Computed values

We ran PBEsol+DMFT on cubic ordered VW0.5Mo0.5 in Fm-3m and found that its calculated band gap is 0.00 eV.
When orthorhombic indium gallium phosphide In2GaP3 in Cmc21 is calculated with PBEsol, the calculated band gap is 0.81 eV.
We ran HSE06 on cubic Nb-Ru-Ga compound NbRu2Ga in Fm-3m (on the lattice of VRu2Ga) and found that its calculated band gap is 0.00 eV.
When rhombohedral aluminum nickel arsenide Al2Ni3As in R-3m is calculated with LDA, the calculated band gap is 0.00 eV.
When trigonal C3Si2Ta in P3m1 (+1% uniaxial strain along [0001]) is calculated with HSE06, the calculated band gap is 0.00 eV.
We ran PBEsol on Hf2MoIn in Cmmm and found that its calculated band gap is 0.00 eV.
When rhombohedral palladium silicide Pd3Si2 in R-3m (+2.4% biaxial strain in the (0001) plane, other dimensions held) is calculated with BLYP, the calculated band gap is 0.00 eV.
We ran PBE0 on hexagonal potassium lanthanum oxide KLaO2 in P63/mmc and found that its calculated band gap is 5.95 eV.
We ran HSE12s+SOC on rhombohedral Al3AsInN3 in R3m (-0.75% biaxial strain in the (0001) plane) and found that its calculated band gap is 0.00 eV.
When TaGe2 in P6222 (at 20 GPa) is calculated with LDA, the calculated band gap is 0.00 eV. In experiments on TaGe2 (C40, P6222) at ambient pressure, the band gap is 0 eV (a metal, no gap).
When rhombohedral indium gallium arsenide InGa6As7 in R3m (on the lattice of InGa6P7) is calculated with HSE06, the calculated band gap is 1.49 eV.
We ran HSE06 on tetragonal ordered Mg0.5Zn0.5SnAs2 in I-4 (-1% biaxial strain in the (100) plane) and found that its calculated band gap is 0.96 eV.
We ran HSE06 on rhombohedral ordered Ga0.8Al0.2P0.6As0.4 in R3m (+3% biaxial strain in the (10-10) plane, other dimensions held) and found that its calculated band gap is 1.62 eV.
We ran HSE06 on NiCuSn4 in P4/mmm (+2.4% shear strain between [110] and [001]) and found that its calculated band gap is 0.00 eV.
When rhombohedral ordered CdS0.2Se0.6Te0.2 in R3m is calculated with HSE06, the calculated band gap is 0.83 eV.
We ran HSE06 on Zn6SSe4Te in P3m1 and found that its calculated band gap is 1.41 eV.
When tetragonal CGe2Si in P-4m2 is calculated with HSE06, the calculated band gap is 0.00 eV.
We ran HSE06+D3(BJ) on trigonal platinum titanium niobium sulfide PtTiNb2S8 in P3m1 (+2.4% biaxial strain in the (0001) plane, other dimensions held) and found that its calculated band gap is 0.00 eV.
We ran HSE06 on monoclinic BrHgI3Ti2 in Cm and found that its calculated band gap is 0.37 eV.
We ran HSE06 on monoclinic ordered InP0.2As0.4Sb0.4 in C2/m (+4.5% shear strain between [001] and [010]) and found that its calculated band gap is 0.00 eV.
We ran r²SCAN+D3(BJ) on tetragonal BeCN2 in I-4m2 (+2% uniaxial strain along [001], other dimensions held) and found that its calculated band gap is 4.07 eV.
We ran WC on SrSiO3 in Pm-3m (-2.4% uniaxial strain along [110]) and found that its calculated band gap is 2.99 eV.
We ran HSE06 on W8Hg in I4/mmm (+2.4% uniaxial strain along [001]) and found that its calculated band gap is 0.00 eV.
When orthorhombic BrCl3Cs2I2Sn in Fmm2 is calculated with HSE06, the calculated band gap is 1.90 eV.